When Sn2CdZnO6 in R3 is calculated with MACE-MPA-0 (machine-learned potential) (remark: without LO-TO splitting), the maximum zone-center phonon frequency (no LO-TO splitting) is 585 cm-1.
We ran DFT (PBEsol) on V6CN5 in P2/m (biaxially strained by +2% in the (001) plane, cell otherwise fixed) and found that its near-Fermi-level density of states (DOS, window half-width ≈ 0.4 eV) is 0.814 states/eV per atom, its E_strained − E_unstrained is 15.94 meV atom⁻¹ and its average of the two in-plane principal stresses (tension taken as positive) is 14.32 GPa.
We ran DFT (PBE) on Co2RuIr in P4/mmm and found that its Drude ħω_p (c-axis component) is 7.191 eV, its direction-averaged ρλ is 4.619 10⁻¹⁶ Ω m², its basal-plane resistivity scaling figure of merit (ρ0λ) is 4.642 10⁻¹⁶ Ω m² and its bulk resistivity × MFP, c direction is 4.573 10⁻¹⁶ Ω m².
We ran r2SCAN+rVV10 on GeSiC2 in P-6m2 and found that its C33 is 26.02 GPa, its C44 is 7.50 GPa and its Poisson's ratio (Hill) is 0.245.
We ran DFT (PBEsol) on an ultrathin sheet of SnVS4 (biaxially strained in plane by +1.5%) and found that its vacuum work function is 6.01 eV.
When gamma-Ta2Ba4O9 in P63/m ((0001) plane strained biaxially by -2.4%) is calculated with DFT (PBEsol), the theoretical Eg (direct) is 4.134 eV.
When SrBa2O3 in P-3m1 (at 3 GPa) is calculated with DFT (PBE), the lowest zone-center optical phonon frequency (negative if imaginary) is 61.54 cm-1 and the direction-averaged optical dielectric constant is 4.178.
When Nb2GeAs in P63/mmc is calculated with PW91, the near-Fermi-level density of states (DOS, window half-width ≈ 0.2 eV) is 0.562 states/eV per atom.